crystal, space group, system, method, remark, result
Ge1 Mo1 Si1, I4mm, -, PBEsol, -, density of states within about 0.2 eV of the Fermi energy 0.141 states/eV per atom
Nb1 Ti1(100), Cmmm, 9.7 Å thick film, rev-vdW-DF2, -, density of states within about 0.2 eV of the Fermi energy 1.455 states/eV per atom
ordered MnSi0.5Ge0.5, P21, -, PBE, -, density of states within about 0.2 eV of the Fermi energy 0.688 states/eV per atom; spin polarization near the Fermi level -42.96 %; largest atomic spin magnetic moment 1.123 μ_B
LaPd2Zn, P63/mmc, "(10-10) surface, 7.6 Å film", PBE, -, density of states within about 0.2 eV of the Fermi energy 0.559 states/eV per atom
C1b NiMnSb(110), -, 6.2 Å thick film, PBEsol, -, density of states within about 0.2 eV of the Fermi energy 0.394 states/eV per atom; spin polarization near the Fermi level 26.64 %; largest atomic spin magnetic moment 3.752 μ_B
Be1 C1 Si1 Te1, R3m, "freestanding sheet, 4 layers thick", PBE+D3(BJ), -, density of states within about 0.2 eV of the Fermi energy 0.196 states/eV per atom
Ni2 Ta1, -, "(110)-cut slab, about 11 Å thick, with aluminum in place of the outermost nickel", r2SCAN, -, density of states within about 0.2 eV of the Fermi energy 0.678 states/eV per atom
aluminum diboride, -, "(11-20)-cut slab, about 8 Å thick, with magnesium in place of the outermost aluminum", LDA, -, density of states within about 0.2 eV of the Fermi energy 0.207 states/eV per atom
B27-titanium monoboride, -, -, PBE, -, density of states within about 0.2 eV of the Fermi energy 0.513 states/eV per atom
Al2 Cu1 Ti3(001), P2/m, 13.6 Å thick film, PBE, -, density of states within about 0.2 eV of the Fermi energy 0.925 states/eV per atom; spin polarization near the Fermi level 5.90 %; largest atomic spin magnetic moment 0.631 μ_B
dicalcium nitride, -, "(11-20)-cut slab, about 9 Å thick, with magnesium in place of the outermost calcium", rVV10, -, density of states within about 0.2 eV of the Fermi energy 0.370 states/eV per atom
MnP-type platinum silicide(100), -, 11.3 Å thick film, RPBE, -, density of states within about 0.2 eV of the Fermi energy 0.286 states/eV per atom
Au1 Ga1(010), Pnma, 7.5 Å thick film, PBE, doubtful, density of states within about 0.2 eV of the Fermi energy 0.405 states/eV per atom
Cd1 Se1 Si1 Te2, R3m, "freestanding sheet, 2 layers thick", rev-vdW-DF2, -, density of states within about 0.2 eV of the Fermi energy 0.394 states/eV per atom
ThCr2Si2-type BaRh2As2(101), -, 11.5 Å thick film, rev-vdW-DF2, -, density of states within about 0.2 eV of the Fermi energy 0.563 states/eV per atom
hcp Hf, P63/mmc, -, PBEsol, -, density of states within about 0.2 eV of the Fermi energy 0.794 states/eV per atom; Fermi velocity averaged over the Fermi surface 3.955 10⁵ m/s